## K₆H₄S (Cmcm)
r2SCAN+rVV10 shifted to the HSE06 gap results
static index of refraction (electronic only): 1.67
clamped-ion dielectric permittivity ε(∞): 2.78
optical constant n at 589 nm: 1.72
Δn(λ → ∞): 0.029
birefringence Δn at 589 nm: 0.040
Vd: 16